Computed values

Calculations on La2MgCu (space group P4/mmm) with r²SCAN yield a compression modulus of 42 GPa.

Calculations on Co2GaAl (space group Fm-3m) with r²SCAN yield a compression modulus of 178 GPa.

With r²SCAN, we obtain for Zr₂NiPd₃Al₂ (space group P3m1, #156) a compression modulus of 158 GPa.

With r²SCAN, we obtain for Sc₂PtGe (space group P2₁/m, #11) a compression modulus of 112 GPa.